First-principles data

PBEsol gives the band of the Hf-Cl stretch of Cl bonded to Hf (mixed with the skeletal bend at Ge bonded to four O; the lower in wavenumber of 2 such; one mode per cell) at the reacting site after the step Ge-O-H* + HfCl4 → Ge-O-HfCl3* + HCl (earlier: GeCl4 binds at O-H and loses Cl as HCl, then H2O replaces the grafted group's Cl with OH, releasing HCl (three times)) on α-cristobalite SiO2(101) with 4.9 single silanols per nm² (1.6 nm² cell) (remark: not checked against measurements; the product may have lower forms; less sure, as it couples to atoms that were held) an IR intensity per cell with the field normal to the surface of 9.9 km/mol. RPBE//rev-vdW-DF2 gives AlH(CH3)2 adsorbed on Al-terminated θ-CuAl2(001) precovered with 3.8 (Cp) per nm² (A = 1.83 nm²) (remark: the same calculation in rev-vdW-DF2 missed its lab check on clean surfaces; the surface itself rearranges; an adsorbed state may be short-lived; the search may have missed a lower arrangement of the layer; the clean surface's cell may differ in width; it binds differently on the clean surface) an E<sub>ads</sub> − E<sub>ads</sub>(clean surface), positive if weaker of 0.84 eV. r2SCAN with semicore states gives a Ga atom (bonded to 4 O at 1.79 to 2.00 Å) in amorphous In-Ga-Zn-O (In:Ga:Zn = 1:1:2) (defect-free quenched configuration #7) (remark: such values missed their lab check; a learned potential made the glass) a ⁷¹Ga quadrupolar coupling constant C_Q of 29.6 MHz. rev-vdW-DF2 gives Ni(Me-amd)2 adsorbed on Ni/Si-terminated NiSi(111) precovered with 2.6 N(CH3)2 per nm² (1.54 nm² cell, Me-amd: N,N'-dimethylacetamidinate) (remark: this method missed its lab check on clean surfaces; the surface itself rearranges; a bond is so stretched that an adsorbate may be little more than its pieces; the layer rearranges into a higher form than its reference, and a lower one may exist) a binding energy to the surface (negative if bound) of -3.05 eV and an E<sub>ads</sub> − E<sub>ads</sub>(clean surface), positive if weaker of 1.82 eV.